DFT results

Crystal & Symmetry & Method & Remark & Calculated binding energy of the exciton that the optical gap counts [eV] \\
\hline
ordered Sn$_{0.75}$Ge$_{0.25}$O$_2$ & No. 71 & the Wannier-Mott model (on r2SCAN's masses and permittivity) & by the Wannier-Mott model & 0.15 \\
CdO$_6$PdSn$_2$ & Cmmm, #65 & the Wannier-Mott model (on r2SCAN's masses and permittivity) & by the Wannier-Mott model & 0.13 \\
Ba$_2$Sr$_4$Hf$_3$O$_{10}$S$_2$ & No. 64 & the Wannier-Mott model (on r2SCAN's masses and permittivity) & by the Wannier-Mott model & 0.24 \\
Ga11Al12Ge2As23 & P3m1 & the Wannier-Mott model (on r2SCAN's masses and permittivity) & by the Wannier-Mott model & 0.01 \\